First-principles data

Q: What does PBEsol give for lithium vanadium disulfide (C2/m)?
A: The mean distance between the vanadium site and the 6 closest atoms is 2.379 Å.

Q: What does PBEsol give for CaVCl5 (C2/c)?
A: The mean distance between the vanadium site and the 6 closest atoms is 2.346 Å.

Q: What does PBEsol give for Ta5VN6 (Cm)?
A: The mean distance between the vanadium site and the 6 closest atoms is 2.104 Å.

Task: estimate the PBEsol result for VTaNbO6 (C2/m).
Answer: mean distance between the vanadium site and the 6 closest atoms 2.006 Å

Q: What does PBEsol give for TaVO5 (P2/m)?
A: The mean distance between the vanadium site and the 6 closest atoms is 1.879 Å.

Q: What does PBEsol give for BiVTe4 (C2/m)?
A: The mean distance between the vanadium site and the 6 closest atoms is 2.722 Å.

Task: estimate the PBE result for δ-vanadium pentoxide.
Answer: mean distance between the vanadium site and the 6 closest atoms 1.936 Å

Q: What does PBEsol give for RuVO4 (P21/c)?
A: The mean distance between the vanadium site and the 6 closest atoms is 1.928 Å.

Q: What does PBEsol give for vanadium dioxide (P42/mnm) (on the lattice of NbO2)?
A: The mean distance between the vanadium site and the 6 closest atoms is 2.020 Å.

Q: What does PBE give for V2ZrTi2N5 (Cm)?
A: The mean distance between the vanadium site and the 6 closest atoms is 2.135 Å.

Task: estimate the PBE result for Nb3V2N5 (C2/m) (remark: not the ground state).
Answer: mean distance between the vanadium site and the 6 closest atoms 2.127 Å

Q: What does rVV10 give for V2SSeTe2 (Cm)?
A: The mean distance between the vanadium site and the 6 closest atoms is 2.599 Å.